Calculated properties

## fluorinated wurtzite ZnO(10-10), with 11.9 F per nm², surface Zn atom (bonded to 3 O, and to Cl of the adsorbate; 2.6 Å below the adsorbate-free surface's top heavy atom) beside reacted MoO2Cl2 (split into ClMoO2 (on F, O and Zn) and Cl (on Zn)), surface coverage 0.75 nm⁻²
PBEsol ΔSCF on r2SCAN+rVV10 geometries results
remark: its lab check passed, but had no case like this; the surface is metastable, as it has a lower form; its calibration, in a metal, may not carry over; other products may be lower
Zn 2p3/2 core-level binding energy (CLBE, from the surface's pre-adsorption vacuum level, aligned to one measured peak): 1027.90 eV

## bare amorphous InGaZnO4, surface Zn atom (bonded to 3 O, and to Cl of the adsorbate; 1.7 Å below the adsorbate-free surface's top heavy atom) beside intact adsorbed MoO2Cl2, coverage 0.86 per nm²
r2SCAN ΔSCF on r2SCAN+rVV10 geometries results
remark: its lab check passed, but had no case like this; one small patch, and a learned potential made the glass; partly dissociated, with a bond stretched by over 18%; its calibration, in a metal, may not carry over; at best metastable, as a reacted form is lower
Zn 2p3/2 core-level binding energy (CLBE, from the surface's pre-adsorption vacuum level, aligned to one measured peak): 1027.79 eV